GGA-PBEsol run on Ni4Y2GeSb3 in C222 finished: density of states within about 0.4 eV of the Fermi level = 0.460 states/eV per atom
r²SCAN run on In8La3Ca in R3m finished: density of states within about 0.4 eV of the Fermi level = 0.555 states/eV per atom
r²SCAN run on Al3Zn2Y3 in Cmcm, neutral yttrium interstitial, calculated in a cell of 48 atoms finished: density of states within about 0.4 eV of the Fermi level = 0.598 states/eV per atom
r²SCAN run on Ti3Zn3N in Fd-3m, Mn substituting for Zn (12-fold site), 1 in 12 finished: density of states within about 0.4 eV of the Fermi level = 0.584 states/eV per atom, spin polarisation near the Fermi level = 3.14 %, net spin moment of the cell = 3.72 μB, largest spin moment on one atom = 3.427 μB
LDA run on Zr2Se in P63/mmc, sulfur-on-selenium substitution, 1 out of 8 finished: density of states within about 0.4 eV of the Fermi level = 0.636 states/eV per atom
BEEF-vdW run on Ti2Co3Ni4Al5 in P4mm finished: density of states within about 0.4 eV of the Fermi level = 0.739 states/eV per atom
r2SCAN+rVV10 run on NiAg2Zn5 in I4/mmm, neutral Zn vacancy (13-fold site), 32-atom cell finished: density of states within about 0.4 eV of the Fermi level = 0.259 states/eV per atom
PBEsol+D3(BJ)-ATM run on PuPt2 in Fd-3m, Zn substituting for Pt, 1 in 16 finished: density of states within about 0.4 eV of the Fermi level = 2.131 states/eV per atom, spin polarisation near the Fermi level = 82.92 %, net spin moment of the cell = 42.26 μB, largest spin moment on one atom = 5.028 μB
HSEsol run on Ba2MgAg3Sn4 in P-4m2, neutral Mg-on-Ag antisite (5-fold site), 30-atom cell finished: density of states within about 0.4 eV of the Fermi level = 0.361 states/eV per atom
GGA-PBEsol run on Mn4UP2 in P42/mnm finished: density of states within about 0.4 eV of the Fermi level = 1.506 states/eV per atom
HSE run on BaPtAl6 in P4/mmm, neutral Al vacancy (9-fold site), 32-atom cell finished: density of states within about 0.4 eV of the Fermi level = 0.286 states/eV per atom
BEEF-vdW run on In9LaCa2 in P4/mmm, zinc-on-indium substitution (site 4 of 4), 1 out of 18 finished: density of states within about 0.4 eV of the Fermi level = 0.519 states/eV per atom
rev-vdW-DF2 run on In3Rh2Hf3 in P31m, neutral indium-site vacancy, calculated in a cell of 48 atoms finished: density of states within about 0.4 eV of the Fermi level = 0.488 states/eV per atom
revTPSS run on WPt3Cu2 in P4/mmm finished: density of states within about 0.4 eV of the Fermi level = 0.605 states/eV per atom
HSE run on La4O in R-3m, Ba substituting for La (12-fold site), 1 in 28 finished: density of states within about 0.4 eV of the Fermi level = 0.911 states/eV per atom
r²SCAN run on Mo2W5 in R-3m, neutral tungsten-on-molybdenum antisite defect, calculated in a cell of 28 atoms finished: density of states within about 0.4 eV of the Fermi level = 0.467 states/eV per atom
HSE run on IrSn in P-3m1, Ge substituting for Sn, 1 in 18 finished: density of states within about 0.4 eV of the Fermi level = 0.293 states/eV per atom
GGA-PBEsol run on Y5Ni2Sn in Fmmm, neutral Sn vacancy, 32-atom cell finished: density of states within about 0.4 eV of the Fermi level = 1.046 states/eV per atom
rev-vdW-DF2 run on W3NbS8 in R-3m finished: density of states within about 0.4 eV of the Fermi level = 0.390 states/eV per atom
HSE run on CaPd12 in P6/mmm, Cd substituting for Pd (15-fold site), 2.78% Cd finished: density of states within about 0.4 eV of the Fermi level = 0.826 states/eV per atom
LDA run on In4N2PAs in P3m1, neutral indium-site vacancy (next to 3 N), calculated in a cell of 32 atoms finished: density of states within about 0.4 eV of the Fermi level = 0.306 states/eV per atom
r²SCAN run on LaRh2CoGa4 in R-3m finished: density of states within about 0.4 eV of the Fermi level = 0.453 states/eV per atom
GGA-PBEsol run on In3Ni2 in P-3m1, magnesium-on-nickel substitution, 1 out of 12 finished: density of states within about 0.4 eV of the Fermi level = 0.327 states/eV per atom
r²SCAN run on NiPdGe in P4/nmm, cadmium-on-nickel substitution, 1 out of 8 finished: density of states within about 0.4 eV of the Fermi level = 0.364 states/eV per atom